Computed values

* Mo in Im-3m: DFT-r2SCAN density of states within about 0.4 eV of the Fermi level 0.586 states/eV per atom